Calculated properties

According to DFT-PBEsol, Fe3Cr (P4/mmm, #123) has a volume of 10.9 A^3/atom.
At the hybrid DFT (HSE06) level, ZnDySi (P-6m2, #187) shows a volume of 19.8 A^3/atom.